First-principles data

PET-OMat-S+D3(BJ) (machine-learned potential) run on Ga2TeS (R3m) finished: VRH shear modulus G = 16.02 GPa, Young's modulus (Voigt–Reuss–Hill average) = 40.48 GPa, C11 = 80.92 GPa, C12 = 21.60 GPa, C13 = 9.67 GPa, C33 = 36.09 GPa
MACE-MPA-0 (machine-learned potential) run on AuMn2Zn (I-4m2) (remark: not the ground state) finished: VRH shear modulus G = 38.10 GPa, Young's modulus (Voigt–Reuss–Hill average) = 101.3 GPa, C11 = 135.8 GPa, C12 = 100.4 GPa, C13 = 83.45 GPa, C33 = 105.0 GPa
PBEsol+D3(BJ)-ATM run on magnesium gallium selenide (P-42m, tetragonal) finished: VRH shear modulus G = 20.20 GPa, Young's modulus (Voigt–Reuss–Hill average) = 52.63 GPa, C11 = 67.43 GPa, C12 = 49.94 GPa, C13 = 30.63 GPa
PET-OMat-S+D3(BJ) (machine-learned potential) run on AgGaP2S6 (C2, monoclinic) finished: VRH shear modulus G = 14.39 GPa, Young's modulus (Voigt–Reuss–Hill average) = 37.40 GPa, Poisson's ratio νH in the Hill approximation = 0.300